Simulation summary

r2SCAN meta-GGA gives B$_{2}$GaAl$_{2}$N$_{5}$ (I$\bar{4}$m2) an enthalpy of formation of -1.0 eV/atom.

r2SCAN+rVV10 gives Sn$_{2}$TiO$_{4}$ (P$\bar{3}$m1) an enthalpy of formation of -1.9 eV/atom.

HSE06 hybrid DFT predicts that Sc$_{2}$RhPd (P4/mmm) has an enthalpy of formation of -1.2 eV/atom.

GGA-PBEsol predicts that Hf$_{5}$ZrGa$_{3}$O$_{3}$ (Cm) has an enthalpy of formation of -1.4 eV/atom.

TM gives Sc$_{2}$GaAlN$_{4}$ (P2/m) (remark: doubtful: it includes the strain energy of another functional's geometry) an enthalpy of formation of -1.3 eV/atom.

PET-OMat-S (machine-learned potential) gives MgHf$_{3}$ZrZn (I4/mmm) an enthalpy of formation of -0.1 eV/atom.

WC predicts that CaPdTe (F$\bar{4}$3m) has an enthalpy of formation of -1.1 eV/atom.

GGA-PBEsol predicts that TiRu$_{3}$RhAl$_{3}$ (Amm2) has an enthalpy of formation of -0.8 eV/atom.

r2SCAN meta-GGA gives Y$_{3}$Si$_{2}$ (P4/mbm) an enthalpy of formation of -0.8 eV/atom.

r2SCAN meta-GGA predicts that Pb$_{6}$HgSe$_{7}$ (I4/mmm) has an enthalpy of formation of -0.6 eV/atom.

MACE-MPA-0 (machine-learned potential) gives TiNb3Mo2C3 (P3m1) an enthalpy of formation of -0.4 eV/atom.

DFT-LDA gives Pd$_{2}$Cd$_{5}$Au (Cmmm) an enthalpy of formation of -0.3 eV/atom.

PET-OMat-S (machine-learned potential) predicts that Tl$_{3}$VSeS$_{3}$ (R3m) has an enthalpy of formation of -0.6 eV/atom.

r2SCAN meta-GGA gives Sc$_{2}$SiTe (R3m) an enthalpy of formation of -1.0 eV/atom.

WC gives ordered InP$_{0.5}$Sb$_{0.5}$ (R3m) (remark: doubtful: it includes the strain energy of another functional's geometry) an enthalpy of formation of -0.1 eV/atom.

r2SCAN+D3(BJ)-ATM gives LaSeO (Cmce) an enthalpy of formation of -2.9 eV/atom.